Computed values

initially clean Si(111)-(2×2) adatom–rest-atom surface after adsorption of 7.8 H atoms per nm², reaction 1/2 H2(g) → H(surface), 1.53 nm² cell; r2SCAN+rVV10 (remark: this method missed its lab check on metals; a rebuilt layer, which a real surface needn't reach); mean reaction energy (from zero up to this coverage): -0.94 eV; mean reaction energy (from 5.2 per nm² up to this coverage): -0.93 eV
initially clean monoclinic HfO2(-111) with 3.1 × 10¹⁴ O atoms per cm² replaced, each by 2 Br atoms, reaction O(surface) + 2 HBr(g) → 2 Br(surface) + H2O(g), 1.31 nm² cell; r2SCAN+rVV10 (remark: not checked against measurements); mean reaction energy (from zero up to this coverage): -1.86 eV; mean reaction energy (from 1.5 per nm² up to this coverage): -1.35 eV